Relaxed structures from a DFT study of C2H4 adsorbed on a free monolayer of WSe2

They can include metastable forms and reference structures, such as a clean host or a free molecule. Learned potentials proposed many of the starting structures, and made any amorphous part.

A slab (C2H4Se32W16), relaxed in r2SCAN+rVV10 with the first atom held:
54
Lattice="13.1999 0 0 -6.5999 11.4314 0 0 0 24" pbc="T T F"
Se 1.65 0.953 5
Se 4.95 0.955 4.999
Se 8.25 0.955 5
Se 11.55 0.956 5
Se 0 3.813 5
Se 3.3 3.813 5
Se 6.601 3.813 5
Se 9.9 3.813 5.001
Se -1.65 6.671 5
Se 1.65 6.671 5
Se 4.95 6.67 4.999
Se 8.251 6.671 5
Se -3.301 9.53 5
Se 0 9.528 5
Se 3.3 9.528 4.999
Se 6.602 9.529 5
W 0.001 1.907 6.664
W 3.3 1.907 6.663
W 6.6 1.908 6.665
W 9.9 1.908 6.665
W -1.65 4.766 6.665
W 1.65 4.765 6.664
W 4.95 4.765 6.664
W 8.25 4.766 6.665
W -3.299 7.624 6.664
W 0 7.623 6.664
W 3.3 7.623 6.664
W 6.6 7.623 6.663
W -4.949 10.481 6.669
W -1.65 10.481 6.663
W 1.65 10.481 6.664
W 4.95 10.481 6.663
Se 1.651 0.957 8.33
Se 4.949 0.955 8.329
Se 8.25 0.955 8.329
Se 11.551 0.954 8.329
Se 0.001 3.812 8.329
Se 3.3 3.812 8.328
Se 6.6 3.813 8.329
Se 9.9 3.813 8.329
Se -1.65 6.671 8.329
Se 1.65 6.671 8.329
Se 4.95 6.671 8.329
Se 8.25 6.672 8.329
Se -3.297 9.528 8.33
Se 0 9.529 8.329
Se 3.3 9.529 8.329
Se 6.597 9.527 8.327
H 7.972 8.902 11.254
H 6.733 11.034 11.256
C -4.775 9.824 11.602
C -5.441 10.971 11.602
H 1.613 0.461 11.948
H -3.749 9.762 11.946

A slab (C2H4Se32W16), relaxed in r2SCAN+rVV10 with the first atom held:
54
Lattice="13.1999 0 0 -6.5999 11.4314 0 0 0 24" pbc="T T F"
Se 1.65 0.953 5
Se 4.95 0.954 5
Se 8.25 0.954 5
Se 11.55 0.953 5
Se 0 3.811 4.999
Se 3.3 3.811 4.999
Se 6.602 3.812 5
Se 9.899 3.812 5
Se -1.65 6.67 5
Se 1.65 6.67 5
Se 4.95 6.67 5
Se 8.25 6.667 5.001
Se -3.3 9.527 5
Se 0 9.527 5
Se 3.3 9.527 5
Se 6.6 9.527 5
W 0 1.906 6.664
W 3.3 1.906 6.664
W 6.6 1.907 6.664
W 9.901 1.907 6.664
W -1.649 4.764 6.663
W 1.65 4.764 6.664
W 4.95 4.764 6.663
W 8.25 4.764 6.669
W -3.3 7.622 6.664
W 0 7.622 6.665
W 3.3 7.622 6.665
W 6.6 7.622 6.663
W -4.95 10.479 6.664
W -1.65 10.48 6.665
W 1.65 10.48 6.665
W 4.95 10.48 6.665
Se 1.65 0.954 8.329
Se 4.95 0.954 8.329
Se 8.25 0.955 8.329
Se 11.55 0.954 8.329
Se 0 3.812 8.328
Se 3.301 3.812 8.328
Se 6.598 3.811 8.33
Se 9.904 3.811 8.329
Se -1.65 6.668 8.329
Se 1.65 6.669 8.329
Se 4.95 6.669 8.329
Se 8.249 6.671 8.329
Se -3.3 9.527 8.329
Se 0 9.527 8.329
Se 3.3 9.527 8.329
Se 6.6 9.527 8.329
H 9.589 5.517 11.342
H 8.812 3.181 11.435
C 8.143 4.011 11.632
C 8.561 5.268 11.583
H 7.895 6.1 11.779
H 7.115 3.761 11.871

A slab (C2H4Se32W16), relaxed in r2SCAN+rVV10 with the first atom held:
54
Lattice="13.1999 0 0 -6.5999 11.4314 0 0 0 24" pbc="T T F"
Se 1.65 0.953 5
Se 4.954 0.952 5
Se 8.253 0.952 5.002
Se 11.553 0.953 5.003
Se 0.002 3.811 5.003
Se 3.302 3.812 5
Se 6.603 3.811 5.001
Se 9.904 3.811 5.002
Se -1.647 6.669 5.003
Se 1.652 6.67 5.003
Se 4.951 6.669 5
Se 8.254 6.669 5.001
Se -3.298 9.527 5.003
Se 0.003 9.527 5.003
Se 3.303 9.528 5.004
Se 6.602 9.528 5.002
W 0.003 1.905 6.668
W 3.303 1.906 6.662
W 6.603 1.906 6.666
W 9.903 1.906 6.666
W -1.647 4.764 6.668
W 1.653 4.764 6.667
W 4.953 4.764 6.665
W 8.253 4.764 6.666
W -3.298 7.622 6.667
W 0.003 7.622 6.668
W 3.303 7.622 6.667
W 6.603 7.62 6.663
W -4.948 10.481 6.668
W -1.647 10.48 6.667
W 1.653 10.48 6.668
W 4.953 10.48 6.668
Se 1.656 0.956 8.329
Se 4.951 0.955 8.33
Se 8.253 0.954 8.331
Se 11.552 0.955 8.333
Se 0.003 3.811 8.332
Se 3.303 3.81 8.329
Se 6.602 3.811 8.329
Se 9.902 3.811 8.331
Se -1.648 6.669 8.332
Se 1.653 6.668 8.332
Se 4.954 6.668 8.33
Se 8.252 6.669 8.33
Se -3.298 9.528 8.332
Se 0.002 9.527 8.332
Se 3.303 9.527 8.333
Se 6.603 9.522 8.328
H -5.189 10.267 11.155
H 5.559 10.477 11.25
C -5.669 11.123 11.616
C 6.211 11.236 11.668
H 1.585 0.45 12.031
H 12.329 0.66 12.127

A slab (C2H4Se32W16), relaxed in r2SCAN+rVV10 with the first atom held:
54
Lattice="13.1999 0 0 -6.5999 11.4314 0 0 0 24" pbc="T T F"
Se 1.65 0.953 5
Se 4.953 0.952 5
Se 8.253 0.952 5.001
Se 11.554 0.953 5.002
Se 0.003 3.808 5.002
Se 3.303 3.81 5
Se 6.603 3.81 5.001
Se 9.903 3.81 5.002
Se -1.647 6.667 5.002
Se 1.653 6.668 5.001
Se 4.953 6.668 5.002
Se 8.253 6.667 5.002
Se -3.297 9.525 5
Se 0.003 9.525 5.001
Se 3.303 9.525 5.001
Se 6.602 9.525 5.001
W 0.003 1.904 6.67
W 3.303 1.904 6.663
W 6.603 1.905 6.665
W 9.902 1.904 6.665
W -1.646 4.762 6.666
W 1.653 4.762 6.665
W 4.953 4.762 6.666
W 8.253 4.762 6.666
W -3.297 7.62 6.666
W 0.003 7.62 6.666
W 3.303 7.62 6.666
W 6.603 7.62 6.666
W -4.947 10.479 6.664
W -1.647 10.478 6.665
W 1.653 10.478 6.666
W 4.952 10.478 6.665
Se 1.657 0.951 8.329
Se 4.952 0.952 8.329
Se 8.253 0.952 8.33
Se 11.55 0.951 8.33
Se 0.004 3.811 8.332
Se 3.302 3.808 8.33
Se 6.603 3.81 8.33
Se 9.904 3.809 8.331
Se -1.647 6.667 8.33
Se 1.653 6.667 8.33
Se 4.953 6.667 8.331
Se 8.253 6.668 8.331
Se -3.297 9.526 8.329
Se 0.003 9.526 8.33
Se 3.303 9.526 8.33
Se 6.604 9.527 8.33
H 12.905 0.25 11.293
H -1.321 2.489 11.319
C 0.263 1.128 11.598
C -0.289 2.333 11.612
H 1.295 0.971 11.889
H 0.268 3.212 11.914
